Computed values

According to r2SCAN on r2SCAN+rVV10 geometries, a surface Ti atom (bonded to 5 O, and to N of the adsorbate; 0.7 Å below the adsorbate-free surface's top heavy atom) beside intact adsorbed benzotriazole on clean anatase TiO$_{2}$(101) surface (surface coverage 0.86 nm⁻²) (remark: less sure, as electrons probably drifted into a level that the hole pulls down) has a Ti Bader charge (core-hole state, incl. hole charge) of 2.09 e.
At the r2SCAN on r2SCAN+rVV10 geometries level, a Ti atom (in Cl3Ti; bonded to 3 Cl, and to 4 Al of the surface) of the adsorbed product of the step TiCl4 → TiCl3* + Cl* on adsorbate-free Al(111) (surface coverage 0.91 nm⁻²) (remark: the product may have lower forms) shows a Bader charge on Ti in the ground state of 1.30 e, a Ti Bader charge (core-hole state, incl. hole charge) of 1.02 e, a m$_{spin}$ at the Ti site (ground state) of 0.00 Bohr magnetons, a local spin moment m$_{s}$(Ti) with the core hole present of 2.35 Bohr magnetons and a gain in QTAIM electron population of the adsorbate due to the core hole (exaggerates the charge transfer) of 1.28.
At the r2SCAN on r2SCAN+rVV10 geometries level, a Ti atom (in Br4Ti; bonded to 4 Br, and to 4 Mo of the surface) of reacted TiBr4 (split into Br2Ti (on Mo) and 2 × Br (on Mo)) on adsorbate-free Mo(110) (surface coverage 0.89 nm⁻²) (remark: other products may be lower) shows a Bader charge on Ti in the ground state of 1.26 e, a Ti Bader charge (core-hole state, incl. hole charge) of 0.89 e and a gain in QTAIM electron population of the adsorbate due to the core hole (exaggerates the charge transfer) of 1.29.
According to r2SCAN on r2SCAN+rVV10 geometries, a surface Ti atom (bonded to H and 9 Ti; 0.1 Å below the adsorbate-free surface's top heavy atom) beside reacted EtOH (split into C2H5O (on Ti) and H (on Ti)) on adsorbate-free Ti(0001) (surface coverage 0.84 nm⁻²) (remark: other products may be lower) has a Bader charge on Ti in the ground state of 0.11 e and a Ti Bader charge (core-hole state, incl. hole charge) of -0.53 e.
According to r2SCAN, cleavage through a sheet of Ti on Cu sites in the (100) plane of Cu [Fm-3m] (3.92 Ti per nm² or 1 per 4 primitive cells of the plane, neutral cell, cut between atomic planes 1.79 Å apart, with Ti on the relaxed surface after cleaving) has a Bader charge on Ti of 1.20 e, a d$_{min}$(Ti-Cu) of 2.558 Å, a height of titanium relative to the outermost substrate atom of 0.30 Å and a local magnetic moment on Ti of 1.17 Bohr magnetons.
At the r2SCAN level, titanium interstitial in amorphous W$_{39}$Si$_{23}$N$_{38}$ (seeded in the largest open-volume sites and relaxed, site-averaged) (remark: a learned potential made the glass) shows a Bader charge of Ti at rest of 1.64 e, a volume of the Bader basin of Ti at its resting site of 9.6 Å³, a m_Ti at the local minimum of 0 Bohr magnetons and a nearest-neighbour distance from Ti at its equilibrium position of 2.03 Å.
According to r2SCAN, a Ti atom (bonded to 5 N at 2.08 to 2.14 Å and 1 O at 2.09 Å; bonded to the added O; 2.1 Å into the electrode from the electrode's outer plane) at O on N's site (in the electrode's outer plane) in a stack of monoclinic ZrO2(010) between TiN(001) electrodes (remark: one small model of the interface; the stack has a lower, rebuilt form; the stack's own moments are left out) has a Bader charge on Ti in the ground state of 1.85 e.
According to r2SCAN, the yttrium–titanium complex (Y$_\text{Zr}$–Ti$_\text{Hf}$) in ordered Hf$_{0.5}$Zr$_{0.5}$O$_{2}$ [Pc, no. 7] (polar orthorhombic phase, Hf and Zr in alternate (001) planes, charge -1, atom: Ti with 7 O at 1.87 to 2.43 Å, part of the defect) has a ground-state Bader charge of Ti of 2.31 e.